Calculations on Cu2MgCl4 (space group C2) with GGA-PBEsol yield a total-energy difference E − E(ordered I$\bar{4}$2m) of 0.022 meV per atom.